DFT results

compound & space group & system & method & remark & result \\
\hline
CoCrO4 & Cmcm & - & r2SCAN+U & - & Co root mean square displacement (1D RMSD) at 0 K 0.042 angstrom; Cr root mean square displacement (1D RMSD) at 0 K 0.038 angstrom; O root mean square displacement (1D RMSD) at 0 K 0.059 angstrom \\
triclinic TeS & #1 & conduction electrons & HSE06 + SOC & - & thermopower at room temperature for a doping level of 1e+18 cm⁻³ -442 μV/K; thermopower at room temperature for a doping level of 1e+19 cm⁻³ -248 μV/K; thermopower at room temperature for a doping level of 1e+20 cm⁻³ -88 μV/K; thermopower at room temperature for a doping level of 1e+21 cm⁻³ -49 μV/K \\
Bi2(SeO4)(TeO3)2 & C2/c & - & r2SCAN & - & wavenumber of the most intense infrared band 601 1/cm; highest infrared intensity among the vibrational modes 2048 km/mol; total infrared absorption intensity 11998 km/mol; highest polar LO phonon frequency 895 1/cm \\
Ti$_{2}$TlC MAX phase & - & holes in the valence band & r2SCAN + SOC & The undoped crystal's own electrons and holes change the coefficient by 10 μV/K or more up to 10²¹ per cm³ at 300 K, up to 10²¹ at 600 K and up to 10²¹ at 900 K, and the second set's often at heavier doping and lower temperature too. Those values hang on the overlap, and on giving electrons and holes the same relaxation time. r2SCAN can close a real gap. HSE06 gives these bands no gap & thermopower at room temperature for a doping level of 1e+18 cm⁻³ 10 μV/K; thermopower at room temperature for a doping level of 1e+19 cm⁻³ 10 μV/K; thermopower at room temperature for a doping level of 1e+20 cm⁻³ 10 μV/K; thermopower at room temperature for a doping level of 1e+21 cm⁻³ 12 μV/K \\
orthorhombic La$_{3}$InO$_{6}$ & #36 & conduction electrons & r2SCAN + SOC & - & thermopower at room temperature for a doping level of 1e+18 cm⁻³ -422 μV/K; thermopower at room temperature for a doping level of 1e+19 cm⁻³ -230 μV/K; thermopower at room temperature for a doping level of 1e+20 cm⁻³ -79 μV/K; thermopower at room temperature for a doping level of 1e+21 cm⁻³ -17 μV/K \\
güggenite (Cu$_{2}$MgO$_{3}$) & - & at 300 K & r2SCAN & - & κ$_{lat}$ (a axis) 22 W/mK; κ$_{ph}$ ∥ b 18 W/mK; κ$_{L}$,c 13 W/mK \\
rhombohedral As$_{2}$TeSe$_{2}$ & #160 & - & r2SCAN+rVV10 and r2SCAN & - & stiffness coefficient c$_{11}$ 104 GPa; stiffness coefficient c$_{12}$ 34.9 GPa; stiffness coefficient c$_{13}$ 20.0 GPa; stiffness coefficient c$_{33}$ 39.1 GPa; stiffness coefficient c$_{44}$ 17.7 GPa; stiffness coefficient c$_{14}$ -9.7 GPa \\
monoclinic ZnNi$_{4}$O$_{5}$ & #12 & at 300 K & r2SCAN+U & - & κ$_{L}$ along a in a single 100 nm grain 9.4 W/mK; intragrain lattice thermal conductivity along b for a grain size of 100 nm 11 W/mK; lattice thermal conductivity along the c axis within a single 100 nm grain 9.2 W/mK \\
orthorhombic Mn$_{2}$(PO$_{4}$)Cl & #33 & - & r2SCAN+U and HSE06 & signs depend on the cell's orientation & piezoelectric strain constant d15 -7.6 pC/N; piezoelectric strain constant d24 -13.3 pC/N; piezoelectric strain constant d31 -3.9 pC/N; piezoelectric strain constant d32 -3.9 pC/N; piezoelectric strain constant d33 6.2 pC/N \\
orthorhombic MgZnO$_{2}$ & #26 & holes in the valence band & HSE06 + SOC & - & thermopower at room temperature for a doping level of 1e+18 cm⁻³ 718 μV/K; thermopower at room temperature for a doping level of 1e+19 cm⁻³ 520 μV/K; thermopower at room temperature for a doping level of 1e+20 cm⁻³ 323 μV/K; thermopower at room temperature for a doping level of 1e+21 cm⁻³ 141 μV/K \\
α-sodium disulfide & #189 & at 300 K & r2SCAN & - & κ$_{L}$ along a in a single 100 nm grain 1.6 W/mK; intragrain lattice thermal conductivity along b for a grain size of 100 nm 1.6 W/mK; lattice thermal conductivity along the c axis within a single 100 nm grain 1.7 W/mK \\
cubic Ba$_{2}$PtZrO$_{6}$ & #225 & - & r2SCAN & without LO-TO splitting & highest phonon wavenumber at q = 0 (without LO–TO splitting) 778 1/cm \\
hexagonal CrSeS & #186 & at 300 K & r2SCAN+rVV10 & - & phonon frequency at 50% of cumulative κ$_{lat}$ (grain size 100 nm) 88 1/cm; phonon frequency at 90% of cumulative κ$_{lat}$ (grain size 100 nm) 144 1/cm \\
cubic WO$_{3}$ (tungsten trioxide) & #204 & holes in the valence band & HSE06 + SOC & - & thermopower at 900 K for a doping level of 1e+18 cm⁻³ 902 μV/K; thermopower at 900 K for a doping level of 1e+19 cm⁻³ 704 μV/K; thermopower at 900 K for a doping level of 1e+20 cm⁻³ 505 μV/K; thermopower at 900 K for a doping level of 1e+21 cm⁻³ 306 μV/K \\
monoclinic CdSnAsP & #9 & - & r2SCAN+rVV10 and r2SCAN & - & average high-frequency dielectric constant ε$_{∞}$ 12.30 \\
tetragonal Mg$_{14}$CoVO$_{16}$ & #123 & at 300 K & r2SCAN+U & - & κ$_{L}$ along a in a single 100 nm grain 13 W/mK; intragrain lattice thermal conductivity along b for a grain size of 100 nm 13 W/mK; lattice thermal conductivity along the c axis within a single 100 nm grain 16 W/mK \\